Formula & Space group & Case & Method & Result & measured \\
\hline
RbIn3O5 (001) & Pnma, orthorhombic & - & DFT (r2SCAN) & surface formation energy 0.86 J m-2 & - \\
SrZn4Ge2 (061) & Cmmm, orthorhombic & - & DFT (r2SCAN) & work function Φ 3.19 eV & - \\
LiBa3Ti5Ta3O21 & Cmc21, orthorhombic & - & DFT (r2SCAN) & density ρ 6.13 g/cm3; formation energy with respect to competing phases -2 meV per atom; cohesion energy 6.78 eV atom⁻¹ & - \\
Ti3SnO8 & P2 & - & a calculation of effective masses (r2SCAN on HSE06's structure, without spin-orbit coupling) & electron density-of-states effective mass 1.94 m0; valence-band DOS effective mass 3.48 m0; avg. mh* 3.48 m0; minimum CB to CB+1 separation ΔE_min around the CBM 0.32 eV; effective electron mass mn* in the direction of lowest mass 0.98 m0; largest principal value of the conduction-band effective mass tensor 3.86 m0 & - \\
CuAu-ordered InAlAs2 & P-4m2 & - & Boltzmann equation in r2SCAN+rVV10 & wave-like tunneling fraction of the lattice thermal conductivity at 300 K from the Boltzmann transport equation with r2SCAN 0.16 %; anisotropy factor κ_lat(max)/κ_lat(min) at T = 300 K from the BTE with the r2SCAN meta-GGA 1.34; worst-direction phonon thermal conductivity kph at 300 K (Boltzmann transport, r2SCAN) 20.08 W/m·K; mean relative spectral width of the phonon modes at 300 K from Boltzmann transport theory at the r²SCAN level 0.47 %; orientation-averaged phonon thermal conductivity at 300 K from r²SCAN Boltzmann transport calculations 24.70 W/m·K & - \\
CaPo & Fm-3m & - & DFT (r2SCAN) & density ρ 5.91 g/cm3; cohesion energy 3.78 eV atom⁻¹ & density 6.04 g/cm³ (halite type) \\
NaSrDyWO6 & F-43m, cubic & - & the Bethe-Salpeter equation for an X-ray absorption spectrum (on r2SCAN's bands) & BSE absorption cross-section at the first O K-edge peak 1.35 Mb & - \\
Gd4Mo4O11 & Pbam, orthorhombic & - & hybrid DFT (HSE06) & calculated band gap Eg 0.75 eV & - \\
SrCaGe & Pnma & - & TASK & calculated Eg^dir − Eg (TASK) 0.00 eV & - \\
InV3O8 & P1 & - & Boltzmann equation in the hybrid HSE06 & relative coherence contribution to the lattice thermal conductivity at 300 K (BTE, HSE06) 12.08 %; mean fractional phonon linewidth ⟨Γ/ω⟩ at T = 300 K from HSE06 2.8 % & - \\
Ba3Sc2O6 & I4/mmm, tetragonal & - & DFT (r2SCAN) & atomic volume 16.8 Å3/atom & - \\
CdTiO3 & Pnma & gap: HSE06, wavelength: 589, thickness: 500 & r2SCAN with independent particles and HSE06's gap, at 589 nm & refractive index at 589 nm (for photon energies below the direct gap) 2.46; birefringence at 589 nm (if below the direct band gap) 0.021 & - \\